Computed values

According to transition-state theory on r2SCAN+rVV10 (no better than guessing on published processes), the initial uptake of Hf(NO3)4 after the inhibitor acetylacetone (enol) (100 Pa; a layer with a one-molecule gap in each cell wherever it stays) on clean W(110) compared with amorphous SiO2 with an OH density of 4.1 nm⁻² (precursor gas at 10 Pa) (remark: this method missed its lab check on sticking probabilities; first steps on ideal surfaces, not a film's selectivity; one patch of a glass that a learned potential made; the limits are for a further step that takes 1 s or no time; the slab has a lower form; this approach missed its lab check on selectivity; uptake on W(110) may be too high) has a lower bound on log10 of the ratio of uptake rates, W(110) to SiO2, at 150 °C of 0.0 and an upper limit of log10(R_W(110)/R_SiO2) for uptake at 150 °C of 1.8.